First-principles data

Compound	Case	Method	Remark	Result
Ag at the Σ7 (21-30) symmetric tilt boundary about [0001] in hcp Ru	substituting for Ru, 3.28 solute atoms per nm²	PBEsol + Landauer transport	the same calculation in r2SCAN missed its lab check on pure metals' clean boundaries; may not be converged	excess specific resistance relative to the clean boundary 0.227 fΩ m²; areal resistance 0.807 fΩ m²; electron reflection coefficient R (mean) 54.0 %; Landauer conductance per unit area 0.6697 ×10¹⁵ S/m²
clean MgO(100) with adsorbed SiCl4	coverage 0.71 per nm², intact	rev-vdW-DF2//r2SCAN+rVV10	not checked against measurements; a bond of the surface opens	E_ads (negative for stable adsorption) -1.27 eV